First-principles data

Hf₃MoC₃N (Amm2, No. 38) was studied in MN12-SX, where its average DOS within approximately ±0.2 eV of the Fermi level equals 0.249 states/eV per atom.
Sn₃SiC (Ima2, No. 46) was studied in LDA (remark: doubtful), where its average DOS within approximately ±0.2 eV of the Fermi level equals 0.299 states/eV per atom.